Simulation summary

1. Ti2Ni3Si (space group P63/mmc): PBE ΔH_f -0.62 eV per atom
2. orthorhombic VCu₂CsTe₄ (space group Ama2): PBE density 5.15 g cm⁻³, ΔE vs. competing phases -13 meV/atom, crystal binding energy relative to isolated atoms 3.30 eV per atom
3. cubic Pd₃MgO₄ (space group P4̄3n): HSE06 computed minimum direct band gap 0.82 eV
4. monoclinic MnNa₂O₃ (space group C2/m): PBE maximum on-site magnetic moment 2.43 μ_B, magnetization 0.00 T, ferromagnetic stabilization energy relative to the lowest competing magnetic order -46 meV per magnetic atom
5. cubic SnAlTa₆ (space group Pm3̄): PBE bulk modulus B 179 GPa
6. monoclinic PTeO₃F₃ (space group Cc): r2SCAN ΔH_f -2.14 eV per atom
7. KMnAlAs2 (space group I-4m2): r2SCAN ΔH_f -0.68 eV per atom
8. Hf2Cr3Re (space group P63/mmc): r2SCAN cell volume per atom 15.4 Å³ per atom
9. ZnInSnN3 (space group Cm): r2SCAN cell volume per atom 14.2 Å³ per atom
10. rhombohedral VRb₃O₃Se (space group R3c): r²SCAN+rVV10 computed energy gap 3.33 eV
11. trigonal PtRe₃B₅ (space group P3m1): PBE bulk modulus B 297 GPa
12. cubic beryllium carbonate (space group P2₁3): r2SCAN ΔH_f -1.91 eV per atom [experiment: BeCO3 (phase not stated): formation enthalpy -245 kcal/mol (298.15 K)]
13. tetragonal InCs₂Cl₅ (space group P4/mmm): r²SCAN+rVV10 density 3.36 g cm⁻³, ΔE vs. competing phases 25 meV/atom, crystal binding energy relative to isolated atoms 3.32 eV per atom
14. In6CrO12 (space group R-3): r2SCAN ΔH_f -1.72 eV per atom
15. MnFeO2 (space group C2/m): r²SCAN+U+rVV10 magnetic moment per atom 0.00 μB/atom
16. monoclinic Li₅Na₃Si₈O₂₀ (space group P2): a learned potential, on a structure that the potential relaxed and DFT didn't equilibrium volume V_0 from ML force field relaxation only (no DFT relaxation) 11.51 Å³ per atom, MLFF formation energy E_form of the MLFF-optimised structure without DFT re-optimisation -2.882 eV per atom, machine-learned force field energy above the hull of competing phases (MLFF-optimised geometry, not optimised by DFT) 58 meV/atom